Calculated properties

| Formula | Space group | Case | Theory | Result |
|---|---|---|---|---|
| hexagonal delafossite ScCuO2 | - | under +3.38% shear between [0001] and [11-20] | PET-OMAD-S (machine-learned potential) | energy relative to the unstrained cell 0.590 meV/atom; shear stress 0.583 GPa |
| ScZnAlO4 | R3m | -2.4% uniaxial strain along [0001] | DFT-HSE06 | calculated smallest direct gap 5.188 eV |